We ran HSE06 on r2SCAN geometries on an O atom (bonded to 2 In and 2 Zn; 3.76 Å from the defect) at interstitial H (charge +1; as a hydroxyl; nearest metals In at 2.6 Å, In at 2.6 Å, Ga at 2.8 Å, Zn at 3.4 Å and In at 3.5 Å) in low-density a-InGaZnO4 model with ρ = 4.75 g·cm⁻³ (remark: such values missed their lab check; a learned potential made the glass) and found that its C_Q(¹⁷O) is 2.62 MHz.